crystal  symmetry  theory  calculated electronic band gap [eV]
Sr2TiSnO6  Pmm2  hybrid DFT (HSE06)  3.86
YScSi2O7  C2  DFT (LDA)  4.78